Compound; Symmetry; Case; Method; Remark; Result
gas-phase ion-pair formation e⁻ + Ni(dmae)2 → Ni(dmae)⁻ + dmae⁺ (rearranged) + e⁻; -; dmae: 2-dimethylaminoethoxo; PBE0-D3(BJ)//ωB97X-D3(BJ); "not checked against measurements; a ground state's spin is unsure"; thermochemical threshold energy at 0 K 8.72 eV
AlAs; F-43m; under a constant hydrostatic pressure of 4 GPa, in tension along [111], other stresses relaxed, stress and strain counted from the hydrostatic state; r²SCAN; -; "transverse strain (perpendicular to the load and to [1-10], at 1% tensile strain) -0.2 %; transverse strain (perpendicular to the load and to [1-10], at 2.5% tensile strain) -0.6 %; transverse strain (perpendicular to the load and to [1-10], at 5% tensile strain) -1.0 %; transverse strain (perpendicular to the load and to [1-10], at 7.5% tensile strain) -1.5 %; transverse strain (perpendicular to the load and to [1-10], at 10% tensile strain) -1.8 %; transverse strain (perpendicular to the load and to [1-10], at 12.5% tensile strain) -2.1 %"
amorphous indium gallium oxide with an atomic In:Ga ratio of 1:2; -; "O atom (bonded to 1 In and 2 Ga; 3.49 Å from the defect) at an O vacancy (charge 0; the missing O was bonded to 2 In and 2 Ga; nearest metals In at 1.8 Å, Ga at 2.1 Å, Ga at 2.1 Å, In at 2.6 Å and Ga at 3.3 Å)"; r²SCAN; "such values missed their lab check; a learned potential made the glass"; "quadrupole coupling C_Q of ¹⁷O 4.62 MHz; field-gradient asymmetry η 0.45"
amorphous oxide with a metal composition of In:Ga:Zn = 5:1:6; -; 30 In atoms, quenched, defect-free, sample ID 5; r²SCAN with semicore states; "such values missed their lab check, which had only other elements; a learned potential made the glass"; "mean size of the quadrupole coupling C_Q of ¹¹⁵In (over all) 212 MHz; mean size of the quadrupole coupling C_Q of ¹¹⁵In (over the 19 bonded to 5 O) 224 MHz; mean size of the quadrupole coupling C_Q of ¹¹⁵In (over the 10 bonded to 6 O) 190 MHz"
quartz (silica); #154; Hf_Si–Hf_Si, global-minimum configuration found for each charge state; DD-r²SCAN; "the pair may not be bound; not checked against measurements"; transition level above valence band (+1/0) 2.45 eV
amorphous indium zinc oxide with an atomic In:Zn ratio of 1:1; -; "In atom (bonded to 5 O; 2.70 Å from the defect) at an O vacancy (charge +2; the missing O was bonded to 2 In and 2 Zn; nearest metals In at 2.2 Å, Zn at 2.3 Å, Zn at 2.5 Å, In at 2.7 Å and Zn at 2.9 Å)"; r²SCAN; "not checked against measurements; a learned potential made the glass; includes a lasting rearrangement of the glass; without the cell's charged background, about 0.2 eV higher per unit of positive charge; with the core hole its sign may differ"; "initial-state In 1s binding-energy shift (relative to its element's mean in the defect-free film) 0.28 eV; initial-state In 1s binding-energy shift (relative to the same atom without the defect) 0.28 eV"
reaction NiCp(NO)* → Ni(cyclo[CCHCHCHCH])(NO)* + H* on Ni-terminated δ-Ni2Si(100) (axes b < a < c) precovered with 15.3 Si per nm²; -; lateral cell area: 1.05 nm²; rev-vdW-DF2; a lower path, on which other bonds change too, may exist; "C-H distance in the transition state (breaking bond) 1.60 Å; magnitude of the transition state's imaginary frequency (rigid slab) 1124 cm-1; net Bader charge on the adsorbate in the transition state -2.76 e; zero-point correction to the forward barrier -0.20 eV"
tungsten; #229; solute element Mo at the (110)-oriented free surface, unreconstructed vicinal (5 4 -1) surface, steps along [1-11], terrace width 11.6 Å, one Mo per 8.2 Å of step length, relative to Mo substituting for a surface-layer W atom at the terrace center; r²SCAN+rVV10 on rescaled PBEsol geometries; not checked against measurements; "site energy (in place of a step-edge W atom) -0.17 eV; site energy (in place of a top-layer W atom at the step's foot) 0.12 eV; site energy (attached to the step as an adatom, with the extra W atom at the bulk's energy) 0.39 eV; site energy (as an adatom on the terrace, with the extra W atom at the bulk's energy) 1.04 eV"
diamond-cubic Ge; Fd-3m; Bi on Ge's site next to C on Ge's site, net spin 0 μB at charge +1 and 1 μB at charge 0; r²SCAN; such barriers missed their lab check, and real ones can be far lower; classical capture barrier from the configuration-coordinate curves (hole capture at charge 0) 0.00 eV
aqueous Si-F hydrolysis on post-halogen-etch Si (Si(SiH₃)₃-F cluster) with H₃O⁺ as the acid; -; with 4 extra explicit water molecules and 1 M etchant, via an associative route; ωB97M-V/C-PCM//B3LYP-D4; "this method missed its lab check; no saddle was found, so a constrained structure stands in for it; probably too high, as the hydronium must stay beside the bond"; Gibbs energy of the first transition state relative to the separated reactants (Si-O forms, 25 °C) 87.8 kJ/mol
aqueous-phase hydrolysis of the Si-C linkage by H₃O⁺ in the Si(OH)₃-CH₃ cluster representing a low-κ organosilicate dielectric; -; dissociative mechanism, 6 additional explicit waters, etchant concentration 1 mol/L; r²SCAN-D4/SMD//B3LYP-D4; "this method missed its lab check; no saddle was found, so a constrained structure stands in for it; probably too high, as the hydronium must stay beside the bond"; Gibbs energy of the third transition state relative to the separated reactants (Si-O forms and 3 H transfers, 25 °C) 129.6 kJ/mol
diniobium nitride; #162; Clᵢ center, ground-state site, kick-out geometry with Cl on the N site, Cl neighbors: 6 Nb and 1 N, matrix N shifted off-lattice, Cl source: HCl, by-product: H₂; r²SCAN; "not checked against measurements; the lowest interstitial has a host atom off its site, which may take a high barrier to reach; in the undisturbed crystal it would dissolve less, bind to vacancies more strongly and perhaps move faster"; "solution energy (without zero-point energy) 4.65 eV; solution energy (with zero-point energy) 4.67 eV"